FeSi-type OsSi (P213), (001) surface, 4.7 Å film by HSEsol => calculated energy gap 0.00 eV; vs expt.: bulk OsSi (cubic, P213): band gap 0.34 eV
Mo3S4Te2 (Cm) by MACE-MPA-0+D3(BJ) (machine-learned potential) => volume per atom 19.5 Å3/atom
monoclinic ordered MoSe0.25S1.75 (Cm), neutral point defect Se(S) (site 2 of 7), 24-atom cell, from the pure elements by r2SCAN+rVV10 (remark: doubtful: it includes the strain energy of another functional's geometry) => ΔEf 0.55 eV
rhombohedral CaB3C3 (R3m), point defect Y(Ca), 1 in 4 by r²SCAN => mean density of states in a window of roughly ±0.4 eV centred on EF 0.274 states/eV per atom
CuCrSnS4 (Imma) by PBEsol => lattice parameter a 7.000 Å, b 7.247 Å, c lattice constant 10.11 Å
WMoTe2Se2, sheet by PET-OMAD-S (machine-learned potential) => alloy formation energy referenced to the corresponding WMoTe4 and WMoSe4 sheets -49.48 meV per atom
tetragonal Al6CuPt2 (I4/mmm) by SevenNet-0 (machine-learned potential) => elastic stiffness c44 31.56 GPa
orthorhombic Al2Ti (Cmmm), (010) slab, 12.1 Å film by PBE => mean density of states in a window of roughly ±0.2 eV centred on EF 0.486 states/eV per atom
orthorhombic Al3Ta2Sc2 (Cmmm), neutral point defect Ta(Al), 28-atom cell by PBEsol => mean density of states in a window of roughly ±0.4 eV centred on EF 0.667 states/eV per atom
WP2 (C2/m), (100) surface, 3.7 Å film by PET-MAD-S 1.6 (machine-learned potential) => surface energy per unit area 1.49 J m-2
Si3C5 (Cm), sheet, 2 layers by rev-vdW-DF2 => avg. NN distance rNN 1.591 Å, distance between the outermost atomic planes 9.116 Å, average spacing between neighboring layers 5.921 Å
L12 Co3Ti, (111) slab, 10.2 Å film by PBE (remark: doubtful: it includes the strain energy of another functional's geometry) => surface energy per unit area 2.27 J m-2